First-principles data

Crystal & Symmetry & System & Method & Remark & E_surf [J m-2] \\
\hline
tetragonal PdSe2O7 & I4/m, no. 87 & (1 0 0) facet & r²SCAN+rVV10 & - & 0.3 \\
tetragonal BiBa2LiO & P4/mmm, no. 123 & (1 1 2) facet & r²SCAN+rVV10 & - & 0.6 \\
NbPO5 & C2/c & (001) surface & r2SCAN & may be polar & 1.0 \\
orthorhombic Fe6Mn2Ta & Imm2, no. 44 & (0 0 1) facet & r2SCAN & - & 2.5 \\
tetragonal Al6Fe3MoSi2 & P4/nmm, no. 129 & (1 1 2) facet & r2SCAN & - & 1.9 \\
hexagonal Re2WC2 & P63/mmc, no. 194 & (20-25) facet & r2SCAN & - & 3.9 \\
wurtzite MnO & - & (10-10) facet & r2SCAN & - & 1.0 \\
TaW4C5 & R3m & (10-11) surface & r2SCAN & - & 3.3 \\
tetragonal NbP & I41md, no. 109 & (1 1 2) facet & r2SCAN & - & 2.2 \\
Ge3N4 & Pnma & (100) surface & r2SCAN & - & 1.3 \\
rhombohedral BiIn5Sb3As & R3m, no. 160 & (01-12) facet & r²SCAN+rVV10 & - & 0.5 \\
monoclinic Fe2Zn3SiS8 & P21, no. 4 & (3 0 -1) facet & r2SCAN & - & 0.5 \\
orthorhombic LiCs3Ge4 & Pnma, no. 62 & (1 0 0) facet & r2SCAN & perhaps lowered by a distortion & 0.3 \\
LaNdMn2As2Te2 & Pmm2 & (103) surface & r²SCAN+rVV10 & may be polar & 1.1 \\
tetragonal AgPd5Ni3 & I4mm, no. 107 & (1 0 9) facet & PBEsol & - & 1.7 \\
RbK2LiGe2Si2 & Pnma & (010) surface & r2SCAN & - & 0.3 \\
cubic MgPo & F-43m, no. 216 & (1 1 0) facet & r²SCAN+rVV10 & - & 0.4 \\
orthorhombic Re3La2O9 & Imma, no. 74 & (5 0 1) facet & r2SCAN & - & 1.2 \\
LiBaAs & P-6m2 & (0001) surface & r2SCAN & - & 0.7 \\
orthorhombic Bi2HgSrCs2 & Pmc21, no. 26 & (0 1 0) facet & r2SCAN & - & 0.2 \\
orthorhombic SnHfSe3 & Pnma, no. 62 & (0 0 1) facet & r2SCAN & - & 0.1 \\
tetragonal Pb4Pd4CoZr4 & P-42m, no. 111 & (1 1 0) facet & r2SCAN & - & 1.4 \\
orthorhombic Zr2Lu2O7 & Amm2, no. 38 & (0 1 1) facet & r2SCAN & - & 0.9 \\
cubic GaMn2Li & Fm-3m, no. 225 & (1 1 0) facet & r2SCAN & - & 1.3 \\
Ni2B & I4/mcm & (332) surface, no spin & r2SCAN & - & 2.5 \\
Na2Li2AgCl5 & Immm & (010) surface & r2SCAN & - & 0.2 \\
VCr3Si8 & P4/mmm & (100) surface & r2SCAN & - & 1.9 \\
tetragonal CaNaSb & P4/nmm, no. 129 & (1 1 0) facet & r2SCAN & - & 0.5 \\
orthorhombic TaLaON2 & Ima2, no. 46 & (0 1 0) facet & r²SCAN+rVV10 & - & 1.9 \\
Cs10Ge4MoS16 & Cm & (11-2) surface & r2SCAN & - & 0.1 \\
ThMnCoSn2 & P4/nmm & (111) surface & r2SCAN & - & 1.1 \\
cubic Fe2Sc & Fd-3m, no. 227 & (1 1 1) facet & r2SCAN & - & 2.1 \\